Calculated properties

Compound & Case & Method & Remark & Result \\
\hline
Br-modified Cu(110) (1.4 Br nm⁻² added to the bare surface) & recoil ejection of Br from the surface, kick along the outward normal to the Br atom, which has 2 Br-Cu bonds to the surface and is outermost, 0.72 nm² cell at 0 K & PBEsol on r2SCAN geometries & the same calculation in r2SCAN missed its lab check on differences between elements' cohesive energies & unrelaxed binding energy of Br (cost of removal as a neutral atom, all atoms fixed) 3.54 eV \\
fluorinated m-HfO₂(1̄11) slab with F coverage of 18.3 nm⁻² & recoil ejection of F from the surface, kick 25° from the outward normal at a random open azimuth to the F atom, which has 1 F-Hf bond to the surface and is outermost, 1.31 nm² cell at 0 K & r2SCAN+rVV10 on r2SCAN geometries & not checked against measurements & unrelaxed binding energy of F (cost of removal as a neutral atom, all atoms fixed) 7.22 eV \\
Cl/Si(100) at a coverage of 10.2 nm⁻² (substrate initially bare with p(2×2) buckled dimers) & recoil ejection of Si from the surface, kick along the outward normal to the Si atom and not to its ligands, which has 1 Si-Si and 3 Si-Cl bonds to the surface or its ligands and lies 1.03 Å below the highest atom, 1.18 nm² cell at 0 K & r2SCAN+rVV10 on r2SCAN geometries & the same calculation in r2SCAN missed its lab check on differences between elements' cohesive energies & unrelaxed binding energy of Si (cost of removal as a neutral atom, all atoms fixed) 12.95 eV \\
fluorinated anatase TiO2(001), with 4.7 terminal F per nm² & recoil ejection of TiF from the surface, kick along the outward normal to the group TiF as a whole, which has 4 Ti-O bonds to the surface and whose Ti lies 1.45 Å below the highest atom, 1.28 nm² cell at 0 K & PBEsol on r2SCAN geometries & not checked against measurements & unrelaxed removal energy of neutral TiF (all atoms fixed) 16.91 eV \\
oxygen-modified β-Si₃N₄(101̄0) (formerly bare, 2 N substituted by 3 O, 3.0 per nm²) & recoil ejection of SiO from the surface, kick along the outward normal to the group SiO as a whole with ligands that it shared with its neighbours, which has 1 Si-N, 2 Si-O and 1 O-Si bonds to the surface and whose Si lies 1.04 Å below the highest atom, 1.32 nm² cell at 0 K & HSE06 on r2SCAN geometries & not checked against measurements & unrelaxed removal energy of neutral SiO (all atoms fixed) 15.62 eV \\
surface obtained by adding 3.0 Cl atoms per nm² to the bare (110) face of GaAs & recoil ejection of As from the surface, kick along the outward normal to the As atom, which has 2 As-Ga and 1 As-As bonds to the surface and lies 0.50 Å below the highest atom, 1.35 nm² cell at 0 K & r2SCAN+rVV10 on r2SCAN geometries & not checked against measurements & unrelaxed binding energy of As (cost of removal as a neutral atom, all atoms fixed) 5.27 eV \\
initially bare cubic TaN(100), then modified (N replaced by O: 7.8 per nm²) & recoil ejection of O from the surface, kick along the outward normal to the O atom, which has 2 O-Ta bonds to the surface and is outermost, 0.77 nm² cell at 0 K & r2SCAN & not checked against measurements & unrelaxed binding energy of O (cost of removal as a neutral atom, all atoms fixed) 8.71 eV \\
Cl-modified Al(111) (3.6 Cl nm⁻² added to the bare surface) & recoil ejection of AlCl from the surface, kick along the outward normal to the group fragment of 1 Al and 1 Cl as a whole, which has 2 Al-Al and 2 Al-Cl bonds to the surface and whose Al lies 1.65 Å below the highest atom, 0.83 nm² cell at 0 K & r2SCAN & this method missed its lab check on differences between elements' cohesive energies & frozen-atom removal energy (to take neutral fragment of 1 Al and 1 Cl far away with every atom frozen) 2.96 eV \\
reconstructed OH-terminated amorphous Al₂O₃ surface with 5.4 HCl/nm² added & recoil ejection of AlCl3 from the surface, kick along the outward normal to the group AlCl3 as a whole, which has 1 Al-O bond to the surface and whose Al lies 1.57 Å below the highest atom, 1.11 nm² cell at 0 K & HSE06 on r2SCAN geometries & not checked against measurements; a learned potential made the glass & unrelaxed removal energy of neutral AlCl₃ (all atoms fixed) 4.08 eV \\
initially bare Pt(111), then modified (added Cl: 1.2 per nm²) & recoil ejection of Cl from the surface, kick along the outward normal to the Cl atom, which has 3 Cl-Pt bonds to the surface and is outermost, 0.80 nm² cell at 0 K & r2SCAN & this method missed its lab check on differences between elements' cohesive energies; r2SCAN probably overstates the slab's magnetism & unrelaxed binding energy of Cl (cost of removal as a neutral atom, all atoms fixed) 2.93 eV \\
bare Ge(100), with buckled dimers (p(2×2)) & recoil ejection of Ge from the surface, kick 50° from the outward normal at a random open azimuth to the Ge atom, which has 3 Ge-Ge bonds to the surface and is outermost, 1.28 nm² cell at 0 K & HSE06 on r2SCAN geometries & the same calculation in r2SCAN missed its lab check on differences between elements' cohesive energies & unrelaxed binding energy of Ge (cost of removal as a neutral atom, all atoms fixed) 5.24 eV \\
Si₀.₅Ge₀.₅(100)-(2×1) with one H on each dimer atom, then O added at 3.3 per nm² & recoil ejection of O from the surface, kick along the outward normal to the O atom, which has 2 O-Si bonds to the surface and lies 1.36 Å below the highest atom, 1.22 nm² cell at 0 K & RPBE on r2SCAN geometries & not checked against measurements & unrelaxed binding energy of O (cost of removal as a neutral atom, all atoms fixed) 7.97 eV \\
α-cristobalite SiO₂(101) with a single-silanol density of 4.9 nm⁻², plus 1.2 HF/nm² & recoil ejection of H2O from the surface, kick along the outward normal to the group H2O as a whole, which has no covalent bonds to the surface and whose H lies 0.12 Å below the highest atom, 1.63 nm² cell at 0 K & PBEsol on r2SCAN geometries & not checked against measurements & unrelaxed removal energy of neutral H₂O (all atoms fixed) 0.92 eV \\
bare a-InGaZnO₄ surface & recoil ejection of Ga from the surface, kick along the outward normal to the Ga atom, which has 4 Ga-O bonds to the surface and lies 1.28 Å below the highest atom, 1.16 nm² cell at 0 K & HSE06 on r2SCAN geometries & not checked against measurements; a learned potential made the glass & unrelaxed binding energy of Ga (cost of removal as a neutral atom, all atoms fixed) 12.18 eV \\
bare Co(0001) surface & recoil ejection of Co from the surface, kick 50° from the outward normal at a random open azimuth to the Co atom, which has 9 Co-Co bonds to the surface and is outermost, 0.63 nm² cell at 0 K & r2SCAN & this method missed its lab check on differences between elements' cohesive energies & unrelaxed binding energy of Co (cost of removal as a neutral atom, all atoms fixed) 5.96 eV \\
initially bare W(110), then modified (added O: 14.2 per nm²) & recoil ejection of O from the surface, kick along the outward normal to the O atom, which has 3 O-W bonds to the surface and is outermost, 0.85 nm² cell at 0 K & r2SCAN & this method missed its lab check on differences between elements' cohesive energies & unrelaxed binding energy of O (cost of removal as a neutral atom, all atoms fixed) 6.76 eV \\